{"formula": "AmOCl", "sg": "P4/nmm", "case": "(100) surface, 9.9 Å film", "xc": "DFT (PBEsol)", "remark": "doubtful", "near-Fermi-level density of states (DOS, window half-width ≈ 0.2 eV) [states/eV per atom]": 1.468, "spin polarisation in the vicinity of the Fermi level [%]": 100}
{"formula": "Ir5Sc2P2", "sg": "P4/mmm", "case": "substitutional silver impurity at the iridium site (Ag_Ir) (14-fold site), 1 in 20", "xc": "r2SCAN meta-GGA", "ΔE_sub [eV]": 0.5}